First-principles data

formula; space group; case; theory; result; expt.
InGa5Te6; -; sheet, -1.2% equibiaxial in-plane strain; r²SCAN+D3(BJ); electron affinity 3.44 eV; -
monoclinic NaAgLi2H8N4; C2, No. 5; +3.6% uniaxial strain parallel to [001]; vdW-DF2; hole mass (harmonic mean over directions) 1.721 m_e; -
cubic Laves phase SrPd2; Fd-3m; -; LDA; density of states within about 0.2 eV of the Fermi level 0.493 states/eV per atom; -
SnHfO3; R-3; -4.5% biaxial strain in the (0001) plane, other dimensions held; PBE0@PBE; theoretical band gap 3.02 eV; -
monoclinic NiSnTa2O8; C2/m, No. 12; -; PET-OMat-S (machine-learned potential); lowest optical phonon at the zone centre (negative if imaginary) 97.78 cm⁻¹; -
tetragonal ordered Zr0.5Hf0.5O2; P-4m2, No. 115; fixed ZrTiO4 cell; LDA; "mean distance to the nearest neighbour 2.047 Å; mean distance from the Hf site to its 4 nearest neighbours 2.043 Å"; -
AsVS2Se2; P3m1; -; LDA; net magnetic moment 0.10 μB/atom; -
tetragonal ordered PbS0.2Te0.8; I4/mmm, No. 139; (001) plane strained biaxially by -0.75%; PBE; "lattice constant a 4.549 Å; lattice constant c 32.31 Å; density 7.843 g/cm³; mean distance to the nearest neighbour 3.148 Å; shortest distance from Pb to its first shell of neighbours 2.983 Å; longest distance from Pb to its first shell of neighbours 3.388 Å"; -
orthorhombic WSnO4; -; -; PBEsol; theoretical smallest direct gap 0.997 eV; WSnO4 (β, P213): band gap = 2.7 eV (approximate)
monoclinic ordered In0.25Ga0.25Al0.5N; Pm, No. 6; -; GLLB-SC; mean electron effective mass 0.24 m_e; -
orthorhombic Er4Ni13B4; Cmmm, No. 65; -; PBE; "lattice constant a 11.89 Å; lattice constant b 12.10 Å; lattice constant c 3.863 Å"; -
tetragonal ordered Ba0.5Ca0.5TiO3; I-42m, No. 121; -; PBEsol; "lattice constant a 5.490 Å; lattice constant c 7.870 Å; density 5.168 g/cm³; mean distance to the nearest neighbour 2.088 Å; shortest distance from O to its first shell of neighbours 1.964 Å; longest distance from O to its first shell of neighbours 1.968 Å"; -